Simulation summary

HSE06 ΔSCF on r2SCAN geometries run on amorphous In-Ga-Zn-O (In:Ga:Zn = 3:1:1), O atom (of a hydroxyl; neighbours Ga at 1.90 Å (which has 4 O), In at 2.25 Å (6 O); H at 0.979 Å; 0.98 Å from the defect) at interstitial H (charge -1; as a hydroxyl; nearest metals Ga at 2.5 Å, In at 2.6 Å, In at 2.6 Å, Ga at 2.6 Å and In at 3.1 Å) (remark: a learned potential made the glass; metals trap two of the electrons, and in HSE06 such forms are almost never as stable as charge +1; without the cell's charged background, about 0.2 eV higher per unit of positive charge) finished: O 1s binding energy relative to the average for oxygen in the defect-free film = 2.26 eV